Simulation summary

formula  symmetry  case  theory  result
HfZrTi2Si8  Cm  -  GGA-PBE  average DOS within approximately ±0.4 eV of the Fermi level 0.279 states/eV per atom
Rb3TiF6  I4/mmm  -  PET-OMat-S (machine-learned potential)  volume per atom 21 Å^3/atom
ordered Mg0.75Zn0.25O  C2/m  -2.4% (001) biaxial strain  GGA-PBEsol  unit-cell edge length a 9.666 Å; b lattice parameter 2.920 Å; cell length c 5.248 Å; ρ 4.596 g/cm³; average nearest-neighbour interatomic distance 2.064 Å; shortest bond length from Zn to its first coordination sphere 2.092 Å
Cr3Fe3Sn2  P-6m2  -  GGA-PBE  average DOS within approximately ±0.2 eV of the Fermi level 0.695 states/eV per atom; spin polarization near the Fermi level 21.77 %; maximum spin magnetic moment on a single atom 2.217 Bohr magnetons